ordered Mg0.5Zn0.5Te in R3m by r²SCAN → volume 31.1 Å³ per atom
CrWMo2Pt8 in I4/mmm by PBEsol → bulk modulus 282 GPa
CSe in P2_13 by rVV10 (remark: without LO-TO splitting) → top optical phonon 938 cm⁻¹
ZnCdTl2F6 in P4/mmm by HSE06 → volume 16.2 Å³ per atom
Bi2GaInS2 in Cm by rVV10 → energy of formation -0.38 eV per atom
AlLuO3 in R3c by PET-OMat-S (machine-learned potential) → mean lattice thermal conductivity at 300 K 9.046 W/(m K), lattice thermal conductivity across the c axis at 300 K 8.816 W/(m K), lattice thermal conductivity along the c axis at 300 K 9.507 W/(m K), mean lattice thermal conductivity at 300 K with a single isotope of each element 9.049 W/(m K) [experiment: AlLuO3 (perovskite, Pnma): thermal conductivity 11 W/(m K) (298 K, undoped, average of literature values)]
GaInCu2Te4 in I-4 by r²SCAN (remark: without LO-TO splitting) → top optical phonon 266 cm⁻¹
Zn2MgO3 in I-4m2, +1% biaxial strain parallel to (001) by PBEsol+U → volume 11.4 Å³ per atom
GaRu2Sc in Fm-3m, same cell size and shape as ScCu2Ga by PBEsol+DMFT → largest lasting moment of a d shell in the paramagnet 0.164 μB, largest instantaneous moment of a d shell 1.462 μB, mass enhancement of the quasiparticles 1.183
ordered Cd0.5Hg0.5S in P3m1 by LDA → volume 24.2 Å³ per atom
PtNa2I6 in R-3, +1.5% uniaxial strain parallel to [11-20] by rVV10 → lowest optical phonon at the zone centre (negative if imaginary) 36.38 cm⁻¹
KCsSeF6 in P312 by PBEsol → mean electron mass 2.42 electron masses